DFT results

When AgCsF2 (Cmcm) is calculated with r2SCAN, the conduction-band density-of-states effective mass is 0.57 mₑ, the effective density of states in the conduction band at 300 K is 1.1e+19 per cm³, the energy separation between the two lowest conduction bands is 2.40 eV, the effective hole mass is 2.7 mₑ, the valence band DOS mass is 8.6 mₑ and the effective density of states in the valence band at 300 K is 6.4e+20 per cm³.
We ran r2SCAN+rVV10 on Al2AsSe4 (P4/nnc) and found that its conduction-band density-of-states effective mass is 1.5 mₑ, its effective density of states in the conduction band at 300 K is 4.5e+19 per cm³, its energy separation between the two lowest conduction bands is 0.03 eV, its effective hole mass is 1.6 mₑ, its valence band DOS mass is 3.6 mₑ and its effective density of states in the valence band at 300 K is 1.7e+20 per cm³.
We ran r2SCAN+U on CeLi2NaCl6 (R3) and found that its conduction-band density-of-states effective mass is 42 mₑ, its effective density of states in the conduction band at 300 K is 6.8e+21 per cm³, its energy separation to the next conduction band of the same spin is 0.00 eV, its absolute energy difference between the majority- and minority-spin conduction band edges is 0.83 eV, its valence band DOS mass is 29 mₑ and its effective density of states in the valence band at 300 K is 3.9e+21 per cm³.
When CaKBO3 (C2/m) is calculated with r2SCAN, the conduction-band density-of-states effective mass is 0.62 mₑ, the effective density of states in the conduction band at 300 K is 1.2e+19 per cm³, the energy separation between the two lowest conduction bands is 2.11 eV, the effective hole mass is 7.4 mₑ, the valence band DOS mass is 12 mₑ and the effective density of states in the valence band at 300 K is 9.9e+20 per cm³.
When SbClF8 (P-1) is calculated with r2SCAN+rVV10, the conduction-band density-of-states effective mass is 2.9 mₑ, the effective density of states in the conduction band at 300 K is 1.2e+20 per cm³, the energy separation between the two lowest conduction bands is 0.05 eV, the effective hole mass is 28 mₑ, the valence band DOS mass is 23 mₑ and the effective density of states in the valence band at 300 K is 2.7e+21 per cm³.
When MoTiRb2N4 (I-4) is calculated with r2SCAN, the conduction-band density-of-states effective mass is 0.94 mₑ, the effective density of states in the conduction band at 300 K is 2.3e+19 per cm³, the energy separation between the two lowest conduction bands is 0.44 eV, the effective hole mass is 0.88 mₑ, the valence band DOS mass is 1.6 mₑ and the effective density of states in the valence band at 300 K is 4.9e+19 per cm³.
When TiPtSr2O6 (I4/m) is calculated with r2SCAN, the conduction-band density-of-states effective mass is 1.8 mₑ, the effective density of states in the conduction band at 300 K is 6.3e+19 per cm³, the energy separation between the two lowest conduction bands is 0.14 eV, the effective hole mass is 2.0 mₑ, the valence band DOS mass is 8.1 mₑ and the effective density of states in the valence band at 300 K is 5.8e+20 per cm³.
When SmNa2KI6 (R3) is calculated with r2SCAN+rVV10, the conduction-band density-of-states effective mass is 12 mₑ, the effective density of states in the conduction band at 300 K is 1.1e+21 per cm³, the energy separation between the two lowest conduction bands is 0.01 eV, the effective hole mass is 5.1 mₑ, the valence band DOS mass is 5.4 mₑ and the effective density of states in the valence band at 300 K is 3.2e+20 per cm³.
When Nb2MgBa3O9 (P-3m1) is calculated with r2SCAN, the conduction-band density-of-states effective mass is 1.0 mₑ, the effective density of states in the conduction band at 300 K is 2.6e+19 per cm³, the energy separation between the two lowest conduction bands is 0.09 eV, the effective hole mass is 2.1 mₑ, the valence band DOS mass is 6.7 mₑ and the effective density of states in the valence band at 300 K is 4.4e+20 per cm³.
When PuGd2O6 (Immm) is calculated with r2SCAN, the conduction-band density-of-states effective mass is 1.3 mₑ, the effective density of states in the conduction band at 300 K is 3.6e+19 per cm³, the energy separation to the next conduction band of the same spin is 0.48 eV, the absolute energy difference between the majority- and minority-spin conduction band edges is 1.37 eV, the effective hole mass is 1.8 mₑ and the valence band DOS mass is 1.8 mₑ.
We ran r2SCAN+rVV10 on C28H20Fe2N4O20Sr (P-1) and found that its conduction-band density-of-states effective mass is 18 mₑ, its effective density of states in the conduction band at 300 K is 1.9e+21 per cm³, its energy separation to the next conduction band of the same spin is 0.13 eV, its valence band DOS mass is 21 mₑ, its effective density of states in the valence band at 300 K is 2.3e+21 per cm³ and its spacing between the uppermost valence band and the next one of like spin is 0.04 eV.
When Ga4CdP4S (R3m) is calculated with r2SCAN, the conduction-band density-of-states effective mass is 1.1 mₑ, the effective density of states in the conduction band at 300 K is 2.7e+19 per cm³, the energy separation between the two lowest conduction bands is 0.04 eV, the effective hole mass is 0.59 mₑ, the valence band DOS mass is 1.3 mₑ and the effective density of states in the valence band at 300 K is 3.6e+19 per cm³.
We ran r2SCAN+rVV10 on C5H12Br3Cu2N (P-1) and found that its conduction-band density-of-states effective mass is 0.77 mₑ, its effective density of states in the conduction band at 300 K is 1.7e+19 per cm³, its energy separation between the two lowest conduction bands is 1.18 eV, its effective hole mass is 15 mₑ, its valence band DOS mass is 12 mₑ and its effective density of states in the valence band at 300 K is 1e+21 per cm³.
When Ba2NbVS6 (C2/m) is calculated with r2SCAN, the conduction-band density-of-states effective mass is 1.5 mₑ, the effective density of states in the conduction band at 300 K is 4.5e+19 per cm³, the energy separation to the next conduction band of the same spin is 0.25 eV, the effective hole mass is 1.7 mₑ, the valence band DOS mass is 1.5 mₑ and the effective density of states in the valence band at 300 K is 4.6e+19 per cm³.
We ran r2SCAN on Bi2CaF8 (I4/mmm) and found that its conduction-band density-of-states effective mass is 0.56 mₑ, its effective density of states in the conduction band at 300 K is 1e+19 per cm³, its energy separation between the two lowest conduction bands is 1.89 eV, its effective hole mass is 3.3 mₑ, its valence band DOS mass is 7.0 mₑ and its effective density of states in the valence band at 300 K is 4.6e+20 per cm³.
We ran r2SCAN on YNa2IO6 (P2_1/c) and found that its conduction-band density-of-states effective mass is 0.96 mₑ, its effective density of states in the conduction band at 300 K is 2.4e+19 per cm³, its energy separation between the two lowest conduction bands is 0.00 eV, its effective hole mass is 9.4 mₑ, its valence band DOS mass is 21 mₑ and its effective density of states in the valence band at 300 K is 2.4e+21 per cm³.
When Cs3TiBr6 (C2/c) is calculated with r2SCAN+U+rVV10, the conduction-band density-of-states effective mass is 12 mₑ, the effective density of states in the conduction band at 300 K is 1e+21 per cm³, the energy separation to the next conduction band of the same spin is 0.00 eV, the absolute energy difference between the majority- and minority-spin conduction band edges is 0.65 eV, the effective hole mass is 17 mₑ and the valence band DOS mass is 5.5 mₑ.
When Fr2ScBr5 (P4/mmm) is calculated with r2SCAN+rVV10, the conduction-band density-of-states effective mass is 6.9 mₑ, the effective density of states in the conduction band at 300 K is 4.5e+20 per cm³, the energy separation between the two lowest conduction bands is 0.00 eV, the effective hole mass is 1.7 mₑ, the valence band DOS mass is 3.2 mₑ and the effective density of states in the valence band at 300 K is 1.4e+20 per cm³.
When AuLaOS (P2_1) is calculated with r2SCAN, the conduction-band density-of-states effective mass is 2.2 mₑ, the effective density of states in the conduction band at 300 K is 8.4e+19 per cm³, the energy separation between the two lowest conduction bands is 0.11 eV, the effective hole mass is 2.1 mₑ, the valence band DOS mass is 3.5 mₑ and the effective density of states in the valence band at 300 K is 1.6e+20 per cm³.
We ran r2SCAN on CdTeO4 (P2/c) and found that its conduction-band density-of-states effective mass is 0.27 mₑ, its effective density of states in the conduction band at 300 K is 3.4e+18 per cm³, its energy separation between the two lowest conduction bands is 3.20 eV, its effective hole mass is 2.2 mₑ, its valence band DOS mass is 2.0 mₑ and its effective density of states in the valence band at 300 K is 7.3e+19 per cm³.
We ran r2SCAN on MgH4C4O6 (I222) and found that its conduction-band density-of-states effective mass is 5.1 mₑ, its effective density of states in the conduction band at 300 K is 2.9e+20 per cm³, its energy separation between the two lowest conduction bands is 0.12 eV, its effective hole mass is 4.0 mₑ, its valence band DOS mass is 3.5 mₑ and its effective density of states in the valence band at 300 K is 1.7e+20 per cm³.
We ran r2SCAN on LiSc(BH4)4 (Ccc2) and found that its conduction-band density-of-states effective mass is 13 mₑ, its effective density of states in the conduction band at 300 K is 1.2e+21 per cm³, its energy separation between the two lowest conduction bands is 0.00 eV, its effective hole mass is 3.6 mₑ, its valence band DOS mass is 5.8 mₑ and its effective density of states in the valence band at 300 K is 3.5e+20 per cm³.
We ran r2SCAN on SrEuCN2Br2 (Cm) and found that its conduction-band density-of-states effective mass is 0.32 mₑ, its effective density of states in the conduction band at 300 K is 4.5e+18 per cm³, its energy separation to the next conduction band of the same spin is 0.35 eV, its absolute energy difference between the majority- and minority-spin conduction band edges is 0.19 eV, its effective hole mass is 48 mₑ and its valence band DOS mass is 17 mₑ.
We ran r2SCAN+U+rVV10 on Co2RbSbCl8 (R-3) and found that its conduction-band density-of-states effective mass is 17 mₑ, its effective density of states in the conduction band at 300 K is 1.7e+21 per cm³, its energy separation to the next conduction band of the same spin is 0.18 eV, its effective hole mass is 7.9 mₑ, its valence band DOS mass is 11 mₑ and its effective density of states in the valence band at 300 K is 9.1e+20 per cm³.